Computed values

Within r²SCAN, LiBa2RuO6 in I4/mmm, #139 (lattice fixed to that of LiSr2RuO6) is found to have an elastic Debye temperature of 468.6 K.